Simulation summary

| Formula | Space group | System | Method | Remark | Result |
|---|---|---|---|---|---|
| monoclinic Fe$_{3}$Ni$_{2}$Cu | C2 | - | HSE06 | doubtful: it includes the strain energy of another functional's geometry | ΔE$_{f}$ 0.02 eV per atom |
| tetragonal Co$_{5}$InAl$_{4}$ | P4/mmm | (101) surface, thickness t = 11.1 Å | HISS | - | electronic DOS in a window of about ±0.2 eV centered on the Fermi energy 0.231 states/eV per atom; spin polarisation near the Fermi level 1.88 %; maximum spin magnetic moment on a single atom 1.939 μB |